First-principles data

HISS+SOC predicts that Sc3Zr (space group P-6m2) has a volume of 25.2 Å³ per atom. PET-MAD-S 1.6 (machine-learned potential) gives SnLiCsBr₄Cl₂ (space group C2) (-2% (001) biaxial strain) a volume of 34.7 Å³ per atom.